crystal & symmetry & system & functional & remark & result & experimental value \\
\hline
TiSn3S3Se5 & Pm & sheet, 2 layers & rVV10 & doubtful: the gap is so narrow that the bands may be inverted & hole mass (harmonic mean over directions) 0.365 m_e & - \\
chromium disulfide & R3m & 2D slab, 2-layer & HSE06+D3 & doubtful & hole mass (harmonic mean over directions) 0.674 m_e & - \\
GeSSe & P2$_{1}$/c & - & r2SCAN+D3(BJ) & - & hole mass (harmonic mean over directions) 0.663 m_e & - \\
MgMn$_{2}$Cl$_{6}$ & C2/m & - & r2SCAN & not the ground state; doubtful & hole mass (harmonic mean over directions) 2.726 m_e & - \\
spinel zinc gallate & Fd$\bar{3}$m & - & r2SCAN & - & hole mass (harmonic mean over directions) 1.601 m_e & - \\
VSeSH & Pm & - & r2SCAN+D3(BJ) & - & hole mass (harmonic mean over directions) 1.864 m_e; median energy of the optical transitions 3.598 eV; energy of mixing from VSe2H and VS2H in the R3m structure -0.747 meV/atom & - \\
Li$_{2}$H$_{6}$S$_{3}$O & Cm & - & SG4 & doubtful & hole mass (harmonic mean over directions) 2.111 m_e & - \\
copper indium diselenide & I$\bar{4}$2m & - & OFR2 & - & hole mass (harmonic mean over directions) 2.399 m_e & CuInSe2 (chalcopyrite, I-42d): hole mass = 0.71 m_e (300 K) \\
CaMgP & I4/mmm & - & TASK & - & hole mass (harmonic mean over directions) 0.383 m_e & - \\
Zn$_{2}$AlGa$_{3}$Se$_{8}$ & R$\bar{3}$m & - & r2SCAN & - & hole mass (harmonic mean over directions) 0.569 m_e; shear modulus (Hill average) 32.99 GPa; Young's modulus (Hill average) 86.24 GPa; highest zone-centre vibration of the computed cell 325.6 cm⁻¹; energy of mixing from ZnGa2Se4 and ZnAl2Se4 in the Fd-3m structure 0.643 meV/atom; Poisson's ratio (Hill average) 0.307 & - \\
In$_{3}$Al$_{2}$NP$_{4}$ & Cm & - & r2SCAN & doubtful & hole mass (harmonic mean over directions) 0.254 m_e & - \\
Ba$_{2}$CaPbTi$_{4}$O$_{12}$ & Fmm2 & - & r2SCAN+rVV10 & - & hole mass (harmonic mean over directions) 2.439 m_e & - \\
BiSe2Cl4 & P-1 & - & vdW-DF-cx & - & hole mass (harmonic mean over directions) 1.328 m_e & - \\
Na$_{2}$Tl$_{3}$Br$_{5}$ & C2/m & - & GAM & - & hole mass (harmonic mean over directions) 1.141 m_e & - \\
Y3BiC6N12 & R3 & - & r2SCAN & - & hole mass (harmonic mean over directions) 3.444 m_e; energy of mixing from Y2C3N6 and Bi2C3N6 in the R-3c structure -0.578 meV/atom & - \\
Ga2Se5 & I4/m & - & r2SCAN & doubtful & hole mass (harmonic mean over directions) 0.654 m_e & - \\